DFT results

r2SCAN+rVV10 run on sphalerite-type Al0.67Sc0.33N with La occupying 12.5% of the cation sublattice, stress-free, one quasi-random Al26Sc16La6N48 cell finished: V/N_cation = 25.47 Å³